Computed values

Zn2Pt2LaSr (#164)
functional: revTPSS
formation energy: -0.67 eV atom⁻¹

Ag5Zr (#189)
functional: r2SCAN+SOC
formation energy: 0.01 eV atom⁻¹

FeSi2 (#69)
functional: SevenNet-l3i5 (machine-learned potential)
formation energy: -0.37 eV atom⁻¹
experiment: FeSi2 (β-lebeauite, Cmce): formation enthalpy -19.4 kcal/mol, or -0.28 eV/atom (298 K)

SnPb3S2Se2 (#65)
functional: DFT-PBEsol
formation energy: -0.52 eV atom⁻¹

NbPt2Ge3 (Pm)
functional: PET-OMat-S (machine-learned potential)
formation energy: -0.35 eV atom⁻¹

Ca6MgCd3Ga2 (I4mm)
functional: SevenNet-l3i5 (machine-learned potential)
formation energy: -0.34 eV atom⁻¹

Pb7C3 (Imm2)
functional: SG4
formation energy: 1.05 eV atom⁻¹

Zn4HgS3Te2 (#44)
functional: vdW-DF-C09
formation energy: -0.52 eV atom⁻¹